Calculated properties

Within AM05, the (110) surface of Au2Al (Cmc21) (9.6 Å film) is found to have a DOS within ~0.2 eV of E_F of 0.257 states/eV per atom. A lanthanum dopant on an yttrium site (La_Y) in YSc2Pd4Zn (R-3m) (1 in 4) was studied in DFT (PBEsol), where its substitution energy E_sub equals 0.52 eV. Within r2SCAN+D3(BJ), the (10-10) Mg3Y3CuGe2 surface (P-62m) (6.2 Å film) is found to have a work function φ of 3.08 eV. Ag6SiSO8 (I41/amd) was studied in HISS, where its calculated HOMO-LUMO gap equals 1.728 eV. A palladium dopant on a titanium site (Pd_Ti) in TiS2 (I41/amd) (1 in 8) was studied in vdW-DF2, where its substitution energy E_sub equals 3.95 eV. Within MACE-MPA-0 (machine-learned potential), Ti4Nb3MoFe4 (P2/m) is found to have a bulk modulus K of 162 GPa. A neutral nickel-site vacancy (V_Ni) in RhNiCu2 (R-3m) (36-atom cell, from the pure elements) was studied in DFT (r2SCAN) (remark: doubtful), where its ΔE_f equals 1.54 eV. MgCrF6 (P312) was studied in DFT (PBEsol) (remark: without LO-TO splitting), where its top zone-centre optical mode equals 618 cm⁻¹. The (001) surface of Y2NiF8 (C2/m) (8.6 Å film) was studied in r2SCAN+rVV10, where its EA equals 2.54 eV. Within DFT (r2SCAN), Ag8Sn (I4/mmm) is found to have a volume per atom of 18.0 Å^3/atom. Within mBEEF, a neutral yttrium antisite on the cobalt site (Y_Co) in YTaCo4B4 (P4/mmm) (40-atom cell) is found to have a DOS within ~0.4 eV of E_F of 0.498 states/eV per atom. A ruthenium dopant on an indium site (Ru_In) (6-fold site) in Pt2In3 (P-3m1) (1 in 18) was studied in PET-OMat-S (machine-learned potential), where its substitution energy E_sub equals 2.21 eV. The (010) surface of CaMg2S3 (Immm) (13.5 Å film) was studied in HISS (remark: doubtful: it includes the strain energy of another functional's geometry), where its γ_surf equals 0.42 J m-2. Within DFT (PBEsol), a manganese dopant on an aluminum site (Mn_Al) in AlN (Fm-3m) (1 in 16) is found to have a total magnetization of the cell of 4 μB and a maximum site-projected spin moment of 3.314 μB. A two-dimensional structure of ZnSn3O4 was studied in LAK (remark: doubtful), where its ionization potential (IP) equals 3.07 eV. CuSbSnS4 (Imma) was studied in DFT (PBEsol), where its DOS within ~0.4 eV of E_F equals 0.259 states/eV per atom.